ordered Mg0.5Cd0.5S [Pm] was studied in PBEsol, where its theoretical band gap equals 1.61 eV.

Within HSE06, ZnGa2Se3Te [P1] is found to have a theoretical band gap of 2.14 eV.

Within RS-DDH, CaRhO6Cl [P312] is found to have a theoretical band gap of 2.35 eV.

CaF2 [Fm-3m] (shear strain of +1.12% between the [001] and [110] directions) was studied in HSEsol, where its theoretical band gap equals 9.30 eV. In experiments on unstrained CaF2 (Fm-3m), the band gap is 12.0 eV (approximate value).

RbAlSbH [P3m1] was studied in HSE06, where its theoretical band gap equals 2.37 eV.

Heusler ScCo2Sn (under 10 GPa) was studied in PBEsol+DMFT, where its theoretical band gap equals 0.00 eV.

Within HSE06, Rh2ZnIn [P4/mmm] (-2% (110) biaxial strain) is found to have a theoretical band gap of 0.00 eV.

CdGa4Bi4Te [R3m] (under biaxial strain of +3% in the (11-20) plane, other dimensions fixed) was studied in vdW-DF-C09, where its theoretical band gap equals 0.00 eV.